Crystal & System & Method & Remark & Segregation energy from the same sort of site in bulk RuAl (negative if bound) (most stable site) [eV] \\
\hline
Σ5 (310)[001] symmetric tilt GB in CsCl-type RuAl with Si on Al sites & 1.18 solute atoms per nm² & RPBE & not checked against measurements & -0.28 \\